Simulation summary

DFT (r2SCAN) predicts that the (001) surface plane of tetragonal Nb₅Ta₄Zr in P4/mmm, No. 123 (terminated by Zr over Nb and, on the other side, terminated by Nb over Ta) has a mean surface energy of 1.72 J/m² and a mean tensile surface stress averaged over directions of 1.9 N/m.

r²SCAN with HSE06 band edges predicts that an O-site vacancy in rhombohedral DyO₂Rb in R-3m, No. 166 (remark: further charges may be stable; 4f levels left out) has a transition level above valence band (+2/+1) of 2.67 eV, a transition level below conduction band (+2/+1) of 2.41 eV, a transition level above valence band (+1/0) of 4.21 eV and a transition level below conduction band (+1/0) of 0.86 eV.

DFT (r2SCAN) gives the (131) surface plane of monoclinic CuMg₅O₆ in C2/m, No. 12 (terminated by CuMg₅O₆ over CuMg₅O₆, from the bulk band edges) an electron affinity of 3.0 eV.

DFT (r2SCAN) gives monoclinic AsPd₅ in C2/m, No. 12 a nearest neighbours (Pd–As) of 2.46 Å.

r²SCAN+rVV10 with HSE06 band edges predicts that Bi-site Mg in rhombohedral bismuth(III) iodide (chemical potentials set by the host's decomposition products) (remark: further charges may be stable) has a formation energy with Fermi level in mid gap of 0.47 eV.

r²SCAN with HSE06 band edges gives Zn-site Li in tetragonal ordered Mg₀.₅Zn₀.₅S in P-4m2, No. 115 (remark: further charges may be stable) a zero phonon line (electron capture at charge 0) of 2.97 eV, a relaxation energy (electron capture at charge 0) of 0.60 eV, a mean phonon energy (electron capture at charge 0) of 32 meV, a lower bound on the Huang Rhys factor (electron capture at charge 0) of 18.6, a classical barrier to nonradiative capture (electron capture at charge 0) of 2.33 eV and an emission peak if radiative (electron capture at charge 0) of 2.37 eV.

RPA+ on HSE06's orbitals predicts that diffusion of interstitial Fe in scandium sesquioxide (Sc₂O₃) (bixbyite, charge state +3, unpaired electrons: 5) (remark: this method missed its lab check) has a migration barrier (in all three dimensions) of 1.74 eV.

hybrid DFT (HSE06) predicts that diffusion of the Mg_{In}-V_{In} complex in diindium trioxide (In₂O₃) (bixbyite, charge state -4) (remark: The guest and the vacancy have formal charges of one sign, so they may repel, and be kept together only by the definition; this method missed its lab check) has a migration barrier (in all three dimensions) of 1.95 eV.

DD-RSH-CAM gives the Se self-interstitial in rock-salt strontium monoselenide a transition level above valence band (+2/+1) of 0.59 eV, a transition level below conduction band (+2/+1) of 3.14 eV, a transition level above valence band (+1/0) of 0.64 eV, a transition level below conduction band (+1/0) of 3.09 eV, a transition level above valence band (0/-2) of 3.47 eV and a transition level below conduction band (0/-2) of 0.26 eV.

DFT (r2SCAN) gives the (100) surface plane of tetragonal HfMnRhZr in P4mm, No. 99 (terminated by a half layer of HfZr over MnRh) a tensile surface stress averaged over directions of 1.5 N/m.

DFT (r2SCAN) gives a neutral B-site vacancy in monoclinic BS₄SrY in P2₁/m, No. 11 (boron-rich environment) (remark: Another defect let the crystal relax to a form that is 3 meV per atom lower, so the crystal is unstable at 0 K, and these numbers are for the undistorted form) a unrelaxed formation energy of 4.82 eV.

DFT (r2SCAN) gives the (001) surface plane of tetragonal GeN₄SiZn₂ in I-4, No. 82 (terminated by a half layer of ZnGe over 2 N) a mean surface energy of 3.14 J/m² and a mean tensile surface stress averaged over directions of 0.8 N/m.

r²SCAN+rVV10 gives monoclinic CoMnNiS₃ in P2₁/m, No. 11 a magnetic moment of 0.0 μB per atom.

RPA+ on r²SCAN's orbitals predicts that diffusion of interstitial Ar in indium monophosphide (InP) (zinc-blende, charge state 0) has a migration barrier (in all three dimensions) of 1.04 eV.

DFT (r2SCAN) predicts that the (100) surface plane of tetragonal Al₈Cu₄U in I4/mmm, No. 139 (terminated by UAl₄ over Al) has a work function of 3.9 eV.

DD-RSH-CAM predicts that a Te-site vacancy in monoclinic AgInSTe in Cc, No. 9 has a transition level above valence band (+2/0) of 0.42 eV and a transition level below conduction band (+2/0) of 1.01 eV.

r²SCAN with HSE06 band edges predicts that Cl on O's site in BaZn2(PO4)2 in P21/c (site 4e at 0.44 0.65 0.62, in the growth that favours it most) has a formation energy with Fermi level in mid gap of 1.44 eV.

r²SCAN with HSE06 band edges predicts that S-site Cl in orthorhombic AuKS₅ in Ibam, No. 72 (8j, frac. coords. 0.07 0.16 0) has a zero phonon line (hole capture at charge -1) of 1.69 eV, a relaxation energy (hole capture at charge -1) of 0.57 eV, a mean phonon energy (hole capture at charge -1) of 11 meV, a lower bound on the Huang Rhys factor (hole capture at charge -1) of 53.7, a classical barrier to nonradiative capture (hole capture at charge -1) of 0.56 eV and an emission peak if radiative (hole capture at charge -1) of 1.13 eV.

hybrid DFT (HSE06) predicts that the (010) surface plane of orthorhombic As₂Ba₂Zn in Ibam, No. 72 (terminated by Ba over As, from the bulk band edges) has an ionization energy of 2.9 eV.

DFT (r2SCAN) predicts that a self-localized electron in monoclinic AsBePSi in Cc, No. 9 (remark: no self-trapped carrier was found) has a trapping energy of 0.00 eV.

DFT (r2SCAN) gives the (110) surface plane of polydymite (trinickel tetrasulfide) (terminated by a half layer of S over a half layer of Ni, a half layer of S and Ni₂S₂) a tensile surface stress averaged over directions of 0.4 N/m.

hybrid DFT (HSE06) gives a pair made of O-site N and O-site Cl in α-aluminum(III) oxide in R-3c, No. 167 (remark: Cl_O–N_O(+4) may not be converged; the host may rearrange around Cl_O–N_O(+4)) a net spin moment (charge +4) of 0 μB.

hybrid DFT (HSE06) gives Cd-site In in orthorhombic Cd₂S₃Zn in Imm2, No. 44 a transition level above valence band (+1/0) of 2.34 eV and a transition level below conduction band (+1/0) of 0.03 eV.

DFT (r2SCAN) predicts that the (110) surface plane of tetragonal La₂Si₂Y in P4/mbm, No. 127 (terminated by a half layer of Y over La) has a surface energy of 1.1 J/m².

DFT (r2SCAN) predicts that the (010) surface plane of orthorhombic Fe₂Pt₃ in Fdd2, No. 43 (terminated by Pt over Fe) has a tensile surface stress averaged over directions of 2.5 N/m.

DFT (r2SCAN) gives Mn as a dilute alloying solute in rock-salt scandium monosulphide in Fm-3m, No. 225 (remark: it replaces Sc; with a chemical potential of -0.95 eV for the replaced atom) a heat of solution from its element of 1.23 eV.

r²SCAN+rVV10 gives orthorhombic Ge₂IrRhSr₂ in Ibam, No. 72 an exfoliation energy of 53.6 meV/Å², an exfoliation energy of 154 meV/atom, a layer states at Fermi level of 0.82 per eV per atom, a layer work function of 2.75 eV and a layer net moment of 0.92 μB per formula unit.

r²SCAN+rVV10 predicts that the (10-12) surface plane of hexagonal AgBaSb in P6₃/mmc, No. 194 (terminated by AgSb over 2 Ba) has an outer atoms move out from slab middle (Ag) of -0.21 Å and an outer atoms move out from slab middle (Sb) of -0.11 Å.

DFT (r2SCAN) gives the (100) surface plane of A15 GeMo₃ (terminated by Mo over Mo₂Ge) a work function of 4.0 eV.

r²SCAN with HSE06 band edges gives a F-on-O antisite defect in orthorhombic F₂Mg₂O₃Se in Pnma, No. 62 (Wyck. 4c, x/a = 0.16, y/b = 0.25, z/c = 0.1) a zero phonon line (electron capture at charge +1) of 4.28 eV, a relaxation energy (electron capture at charge +1) of 2.53 eV, a mean phonon energy (electron capture at charge +1) of 45 meV, a lower bound on the Huang Rhys factor (electron capture at charge +1) of 56.4, a classical barrier to nonradiative capture (electron capture at charge +1) of 0.30 eV and an emission peak if radiative (electron capture at charge +1) of 1.75 eV.

hybrid DFT (HSE06) gives the (101) surface plane of orthorhombic Gd₂O₅Ti (terminated by O over Ti, from the bulk band edges) an ionization energy of 7.1 eV.

DFT (r2SCAN) gives the (100) surface plane of tetragonal B₂Cr₃ in P4/mbm, No. 127 (terminated by B over Cr) a work function of 4.8 eV.